Computed values

We ran r²SCAN on polar orthorhombic Hf0.5Zr0.5O2 (space group 29) with cation-site Er at 6.25% and compensating O vacancies on 1.56% of the O sublattice ((001) film with ε_xx = ε_yy = -2% in the film plane, one Hf15Zr15Er2O63 SQS supercell, homogeneous reversal via space group Pbcm, O atoms traversing the cation planes) (remark: not checked against measurements) and found that its switching barrier E_b is 144.1 meV per formula unit, its end-point energy difference of the switching path (final minus initial) at fixed dopant arrangement is 2.7 meV per formula unit and its half the switched polarization along c is 66.5 μC/cm².
When the reaction CH3CNCH3* → CH3N* + CH3C* on Al-terminated NiAl(100) is calculated with RPBE//rev-vdW-DF2 (remark: not checked against measurements), the ΔE_rxn (species adsorbed separately) is -0.13 eV.
We ran ωB97M-V/C-PCM//B3LYP-D4 on the cleavage of the In–O bond by H3PO4 in water for the InCl2(H2O)-OIn(OH)2(H2O) cluster model of In2O3 (3 additional explicit water molecules, 1 M etchant, pathway in which the metal first binds the incoming group) (remark: this method missed its lab check; in ωB97M-V/SMD it lies below a neighboring minimum, so is no barrier from that side; includes the metal's uptake of water; the metal may hold too few waters; forms with a further bridge, which can be much lower, were left out) and found that its ΔG‡(TS1) vs. separated reactants (In–O formation + H transfer, 25 °C) is -93.5 kJ/mol.
We ran B2GP-PLYP-D3(BJ)//ωB97X-D3(BJ) on gaseous CuCl2 (name: copper dichloride) (remark: this method's mean absolute error is over its lab check's limit; the double hybrid and the other functionals disagree) and found that its AEA is 4.92 eV.
We ran DD-PBE0 on H_i defect in amorphous In-Ge oxide, cation ratio In:Ge = 5:1 (simulation cell of 155 atoms, sample ID 4, Fermi level at the conduction band bottom, energies vs. ½H2) (remark: a learned potential made the glass; not checked against measurements; includes a lasting rearrangement of the glass) and found that its E_form at the most stable site (OH beside 2 trapped e⁻, q = -1) is -0.46 eV.
We ran r²SCAN on Sn on P's site in GaAl3P4 (P-43m) (an ordered alloy) and found that its nearest-neighbour Sn–Ga distance, charge state 0 is 2.53 angstrom and its displacement of Sn from the lattice site in charge state 0 is 0.06 angstrom.
We ran PBEsol on the band of the symmetric stretch of H bonded to Ru and Si (mixed with the antisymmetric stretch of H bonded to Ru and Si; one mode per cell) at the reacting site after the step Si-H* + Ru(EtCp)(dmpd) → Si-Ru(EtCp)* + Hdmpd (dmpd = 2,4-dimethylpentadienyl) on H/Si(100)-(2×1) at 1 ML coverage (one H on each dimerized Si) (cell area 1.2 nm²) (remark: not checked against measurements; the product may have lower forms; rough, from few k-points) and found that its infrared band strength per cell, summed over the two in-plane axes is 58 km/mol.
When one NH3 molecule in a-GeO2 (at the limiting aperture of a single model cell, centered 2.81 Å from the closest atom of the undeformed glass, with a nearest contact of 2.24 Å from diffusant H to network O) is calculated with rev-vdW-DF2 on r2SCAN+rVV10 geometries (remark: not checked against measurements; a learned potential made the glass; one of the path's saddles is unconfirmed, so the barrier may be too low; a lower path may be missing), the E_a for permeation (highest transition state on the easiest route through the glass vs. the free gas) is -0.20 eV and the bottleneck energy of the easiest diffusion path through the glass, relative to the most stable site is 1.16 eV.
We ran r2SCAN-D4/SMD//B3LYP-D4 on H3O⁺-mediated hydrolysis of the Si-H bond of the SiH(GeH3)2-H cluster (model for SiGe) in water (direct mechanism with no adduct intermediate, 3 additional explicit waters, etchant concentration 1 mol/L) (remark: this method missed its lab check; the change with temperature is unreliable; probably too high, as the hydronium must stay beside the bond) and found that its log10(k_Eyring/s⁻¹) per bond at 80 °C with 1 mol/L etchant is -7.0 and its log10(k_Eyring/s⁻¹) per bond at 160 °C with 1 mol/L etchant is -5.0.
When the reaction Co(acac)2* → Co(CH3C(O)CHC(CH2)O)(acac)* + H* on Co/Si-terminated CoSi(100) precovered with 14.1 Si per nm² (1.56 nm² cell, acac: acetylacetonate) is calculated with rev-vdW-DF2 (remark: this method missed its lab check on clean surfaces' barriers; the surface itself rearranges; an adsorbed state may be short-lived), the E_a from the adsorbed reactant is 1.26 eV.
We ran r2SCAN+rVV10 on a short-circuited Ag(111)/wurtzite ZnO(0001)/Ag(111) capacitor (8 cation planes thick, fcc Ag strained to fit the film, abrupt single-domain model, at the interface that the polarization points toward) (remark: not checked against measurements) and found that its areal density of Zn(film)–Ag(electrode) contacts is 25.9 per nm², its minimum distance between Zn in the film and Ag in the electrode is 2.64 angstrom and its ⟨d⟩ of Zn(film)–Ag(electrode) contacts is 2.77 angstrom.
When the surface reaction COOH_ads → CO2_ads + H_ads on Rh(211) with 5.6 × 10¹⁴ cm⁻² of preadsorbed CO (surface cell area 1.07 nm²) is calculated with optB88-vdW//rev-vdW-DF2 (remark: the same calculation in rev-vdW-DF2 missed its lab check on clean surfaces' barriers; the barrier may be too high, as the path starts above the reactants' lowest state; it binds differently on the clean surface), the E_TS(covered) − E_TS(clean), both relative to the gas phase is 0.26 eV.
We ran r²SCAN on an O atom (bonded to 2 In and 2 Zn; 3.16 Å from the defect) at interstitial H (charge -1; as H on metal; nearest metals Zn at 1.7 Å, In at 1.9 Å, Zn at 2.8 Å, Zn at 3.0 Å and Zn at 3.4 Å) in amorphous In-Zn oxide (In:Zn = 2:1) (remark: not checked against measurements; a learned potential made the glass; usually not the lowest form at this charge; includes a lasting rearrangement of the glass; without the cell's charged background, about 0.2 eV higher per unit of positive charge; with the core hole its sign may differ) and found that its initial-state contribution to the O 1s binding energy shift from the average over O atoms in the defect-free film is 0.03 eV and its O 1s binding energy shift in the initial-state approximation, relative to the same atom without the defect is 0.00 eV.
We ran r2SCAN + Landauer transport on titanium at a coherent Σ3 (111)[1-10] twin boundary in face-centered cubic aluminum (dopant on Al site, 1.21 dopant atoms/nm²) (remark: this method missed its lab check on pure metals' clean boundaries; the solute hardly binds there; the solute's site lies off the boundary plane; may not be converged) and found that its solute-induced increase in specific grain boundary resistance is 0.147 fΩ m², its area-specific resistance is 0.283 fΩ m², its average electron reflection coefficient is 28.3 % and its Landauer conductance per unit cross-sectional area is 1.002 ×10¹⁵ S/m².
We ran r2SCAN+rVV10 on the reaction Se-Se + HCl → Se-Cl + H-Se of one molecule with one Se-Se bond in a-GeSe2 (at one 2.35 Å bond picked as typical, with the attacked Se bonded to 1 Se and 1 Ge, and the leaving Se to 1 Se and 1 Ge at an angle of 99° to the bond, with the molecule beside it, before it reacts) (remark: a learned potential made the glass) and found that its Se(attacked)–Se(leaving) distance is 2.35 angstrom, its separation between the Se under attack and the incoming molecule's Cl is 5.83 angstrom, its d(Cl_molecule–H_transferred) is 1.32 angstrom and its internuclear distance r from the migrating H to the leaving-group Se is 6.69 angstrom.
When the Mn-H pair (Mn on Co's site and interstitial H) in Co (Fm-3m) (108-site supercell) is calculated with RPBE on rescaled r2SCAN geometries (remark: not checked against measurements; only an order of magnitude, with no vibrational entropy), the base-10 logarithm of the mass-action constant for pair formation at 100 °C (dilute solution, concentrations per host atom) is 1.7 and the base-10 logarithm of the mass-action constant for pair formation at 400 °C (dilute solution, concentrations per host atom) is 1.4.
When the gas-phase proton-transfer reaction GeH4 + CH3C(O)OH → GeH3OC(CH3)(O) + H2 is calculated with transition-state theory with Eckart tunneling on r2SCAN-D4//ωB97X-D3(BJ) (remark: the same calculation in ωB97M-V missed its lab check on rates), the log10 of the high-pressure-limit rate constant (cm³ molecule⁻¹ s⁻¹) at 100 °C is -31.0, the log10 of the high-pressure-limit rate constant (cm³ molecule⁻¹ s⁻¹) at 200 °C is -27.3, the log10 of the high-pressure-limit rate constant (cm³ molecule⁻¹ s⁻¹) at 300 °C is -24.7 and the log10 of the high-pressure-limit rate constant (cm³ molecule⁻¹ s⁻¹) at 400 °C is -22.9.
When O on C's site next to O on C's site in C (Fd-3m) (charge +1, spin 1/2, about Cs symmetry, nucleus: C with 4 C at 1.47 to 1.55 Å, 1.47 Å from the atom with the most spin, mean of 2 alike) is calculated with HSE06, the principal ¹³C hyperfine coupling constant of smallest magnitude is -26.9 MHz, the ¹³C hyperfine principal value A_2 (intermediate in magnitude) is -29.9 MHz, the ¹³C hyperfine principal value A_zz (largest in magnitude) is -30.9 MHz and the core-polarization correction to the ¹³C Fermi-contact hyperfine coupling is 3.55 MHz.
When a single Bi adatom at a close-packed step on the Ag(100) surface is calculated with RPBE (remark: the same calculation in r2SCAN+rVV10 missed its lab check on barriers), the E_d on the upper terrace (hop mechanism) is 0.631 eV, the hopping activation energy along the base of the step is 0.283 eV, the E_hop for descent over the step (from the upper edge) is 0.961 eV, the Schwoebel barrier for hopping over the step edge (descent saddle less terrace saddle) is 0.309 eV, the push-out barrier for step descent, from the upper edge is 0.431 eV and the excess energy of the exchange-descent transition state over the terrace-diffusion transition state is -0.221 eV.
When ferroelectric t-PbZr0.5Ti0.5O3(001) (P4mm) between (001)-oriented rhodium plates with no voltage across them (N = 17 cation layers, PbO terminating layer, chemically ordered alloy, fcc Rh in-plane strained to the film, one domain) is calculated with PBEsol with a finer k-mesh on r2SCAN+rVV10 geometries (remark: the same calculation in r2SCAN+rVV10 missed its lab check; the electrode is strained by up to 6.0%; an interface reacted; includes any change in the interface's bonding), the change in electron Schottky barrier height on polarization reversal (P away from minus toward the electrode) is -0.04 eV.
When a gain peak (mostly the bend of OH bonded to Hf and Si) in the infrared difference spectrum (after less before, reacting groups only, field normal to the surface, 20 cm-1 line width) of the step O-HfI3* + H2O → O-HfI2(OH)* + HI (earlier: HfI4 binds at O-H and loses I as HI) on (101) surface of α-cristobalite SiO2 with 4.9 Q³ silanols/nm² (cell area 1.6 nm²) is calculated with r2SCAN+rVV10 (remark: not checked against measurements; the product may have lower forms), the integrated absorption intensity A gained per cell, as for one IR line of equal height is 83 km/mol.
We ran rev-vdW-DF2 on SiH3N(CH3)2 adsorbed on the Si-terminated (10-12) face of NbSi2 after preadsorption of 7.8 CH3 species per nm² (surface cell area 1.53 nm²) (remark: the surface itself rearranges; may include a further rebuilding of the surface) and found that its C–N bond distance in the adsorbate is 1.46 angstrom, its N–Si bond distance in the adsorbate is 1.73 angstrom and its longest Si–H bond in the adsorbed species is 1.50 angstrom.
We ran r2SCAN-D4/SMD//B3LYP-D4 on Si-Si bond cleavage in SiH(SiH3)2-SiH3 (a cluster model of silicon) by F⁻ in aqueous solution (1 M etchant, no further explicit water, associative path) (remark: this method missed its lab check; the change with temperature is unreliable; rough, as its top isn't a saddle; with so few waters the barrier may be far off) and found that its log10(k_Eyring/s⁻¹) per bond at 80 °C with 1 mol/L etchant is 2.3.
We ran harmonic transition-state theory on rev-vdW-DF2 on SiH3* + SiH* formation from SiH3SiH* on the (210) plane of HfSi with a terminating Si layer (unit cell edges b < c < a) (remark: this method missed its lab check on barriers) and found that its log10 of the reverse rate coefficient in s⁻¹ per surface site at 300 °C, for unit coverages of the reacting species is 8.4.
When Si dissolved in MoC (molybdenum carbide) (P-6m2, no. 187) (chemical potentials bounded by the elemental phases or spontaneous vacancy formation, competing compounds not considered) is calculated with r²SCAN (remark: this method missed its lab check), the activation energy for Mo-vacancy-mediated diffusion at equilibrium under Mo-rich conditions, referenced to the most stable site is 9.54 eV, the equilibrium E_a for C-vacancy-assisted diffusion from the ground-state site, Mo-rich is 4.06 eV, the equilibrium E_a for Mo-vacancy-assisted diffusion from the ground-state site, C-rich is 8.26 eV and the activation energy for C-vacancy-mediated diffusion at equilibrium under C-rich conditions, referenced to the most stable site is 4.49 eV.
When gaseous ZnEt (name: ethylzinc) is calculated with binary-encounter-Bethe (BEB) theory on Hartree-Fock orbitals with an ωB97M-V threshold (remark: this method missed its lab check), the maximum total electron ionization cross section σ_max is 9.11 Å².
We ran DD-r2SCAN on a vacancy of Hf next to interstitial H in monoclinic HfO2 (P21/c) (net spin 0 μB at charge +1 and 1 μB at charge 0, in a metastable form at charge 0) (remark: a lower electronic state was found; one vibration describes it poorly; such values missed their lab check) and found that its Huang–Rhys factor in charge state +1, starting from the geometry of charge state 0 is 37, its effective vibrational quantum ħΩ at charge +1 along the generalized coordinate Q between charge states +1 and 0 is 63 meV, its Huang–Rhys factor in charge state 0, starting from the geometry of charge state +1 is 140 and its effective vibrational quantum ħΩ at charge 0 along the generalized coordinate Q between charge states +1 and 0 is 29 meV.
We ran RPBE on Ru diffusion along the coincidence interface of Ir(111) with Ti-terminated TiN(111) (matched at 16:13 surface cells, rotated by 13.9°, TiN strained by 0.8% and 0.8%) (remark: the same calculation in r2SCAN missed its lab check; an idealized interface; metastable, as the host can rebuild around the defect) and found that its migration barrier of the Ru_Ir–V_Ir complex in the [-101] direction is 2.67 eV and its migration barrier of the Ru_Ir–V_Ir complex in the [1-21] direction is 2.67 eV.
When B on N's site next to Si on B's site in h-BN (P63/mmc) (at the measured lattice, charge +1, atom: N with 2 B at 1.45 to 1.46 Å and 1 Si at 1.70 Å, 1.6 Å from the defect) is calculated with HSE06 ΔSCF on r2SCAN geometries (remark: such values missed their lab check), the N 1s core-level shift (CLS) referenced to the ideal bulk crystal is 0.62 eV.
We ran r²SCAN on a Zn atom (neighbours O at 2.03, 2.05, 2.07, 2.09 and 2.19 Å; nearest metal In at 2.85 Å) in amorphous In-Ga-Zn-O (In:Ga:Zn = 2:1:3) (melt-quench model no. 6, without defects) (remark: not checked against measurements; a learned potential made the glass) and found that its initial-state contribution to the Zn 1s binding energy shift from the average over Zn atoms in the defect-free film is -0.04 eV.
We ran LDA on r2SCAN+rVV10 geometries on a free-standing (010) film of 6 cation layers cut from polar orthorhombic (Pca21) Hf0.5Zr0.5O2 (polar axis c, Hf and Zr in alternate planes, 2×1 cell, bare, doped with 2 N for O and 1 O vacancy per 53 Å² cell, dopants in the outermost cation layer) (remark: the same calculation in r2SCAN+rVV10 missed its lab check; the doped film is only metastable with the dopants in the middle; includes a rearrangement of a face with the dopants in the middle) and found that its dopant segregation energy ΔE_seg from the middle of the film (negative when favoured) is -0.150 eV per N.
We ran HSE06 ΔSCF on r2SCAN geometries on an Au-for-Cd substitution (AuCd) in CdTe (cadmium telluride) (charge -1, atom: Cd with 4 Te at 2.80 to 2.86 Å, 4.6 Å from the defect) (remark: such values missed their lab check, which had only other elements) and found that its Cd 3d core-level shift (CLS) referenced to the ideal bulk crystal is -0.33 eV.